Computed values

According to r²SCAN, a (010)-oriented TiW surface (#65) has a surface energy of 2.59 J/m^2.
According to r²SCAN+rVV10, a (001)-oriented HfTe₃ surface (#11) has a surface energy of 0.20 J/m^2.
At the r²SCAN+rVV10 level, a (101̄0)-oriented Ba₃MgS₃Te₂ surface (#176) shows a surface energy of 0.38 J/m^2.
According to r²SCAN, a (0001)-oriented O₂Zr₃ surface (#167) has a surface energy of 1.76 J/m^2.
At the r²SCAN level, a (011̄2)-oriented BaBr₁₁Cl₃W₆ surface (#146) shows a surface energy of 0.12 J/m^2.
According to r²SCAN, a (101)-oriented O₅SrTi₂ surface (#65) has a surface energy of 0.90 J/m^2.
At the r²SCAN level, the (010) surface of YSc2Zr2N5 (C2/m) shows a surface energy of 1.37 J/m^2.
At the r²SCAN level, a (101̄1)-oriented O₁₈Sn₅Ti₄ surface (#150) shows a surface energy of 1.27 J/m^2.